compound; case; theory; remark; minimum F-Sr distance between adsorbate F and surface Sr [Å]
atomic F adsorbed on bare tetragonal SrTiO3(001), SrO-ended; adsorbate loading of 0.83 per nm²; r²SCAN+rVV10; the real surface's reconstruction is left out; 2.38